DFT results

Calculations on the reaction CH3C(C)C(CH2)O* → CH3C(C)C(CH)O* + H* on Ru(0001) with RPBE//rev-vdW-DF2 (remark: not checked against measurements) yield a reaction energy at infinite separation of the adsorbed species of -0.14 eV. Calculations on the bond scission of adsorbed MoI3 that gives MoI2* and I* on molybdenum (321) with optB88-vdW//rev-vdW-DF2 (remark: this method puts whole depositions too far uphill; a bond is so stretched that an adsorbate may be little more than its pieces) yield a reaction energy at infinite separation of the adsorbed species of -0.14 eV.